Calculations on an O atom (bonded to C, and to 2 Hf of the surface) of intact adsorbed HCOOH on am-HfO2 with a surface F concentration of 6.7 at./nm² (coverage 0.84 per nm²) with r2SCAN on r2SCAN+rVV10 geometries (remark: one small patch, and a learned potential made the glass; the surface is metastable, as it has a lower form; at best metastable, as a reacted form is lower; a bond of the surface opens) yield a Bader charge of O (ground state) of -1.27 e, a Bader charge of O (with the core hole, counting its charge) of -0.73 e and an adsorbate's gain of Bader electrons with the core hole (which overstates the charge transfer) of 0.18. With r2SCAN ΔSCF on r2SCAN+rVV10 geometries, we obtain for an N atom (bonded to 2 C and Zr) of intact adsorbed ZrCp(NMe2)3 on dehydrated a-SiO2 surface carrying free OH groups (1.4 per nm²) alongside strained, exposed Si atoms (coverage 0.69 per nm²) (remark: its lab check passed, but had no case like this; one small patch, and a learned potential made the glass; the surface is metastable, as it has a lower form; partly dissociated, with a bond stretched by over 18%; at best metastable, as a reacted form is lower) a core-level N 1s binding energy (from the vacuum level of the adsorbate-free surface, calibrated to one measured line) of 404.45 eV.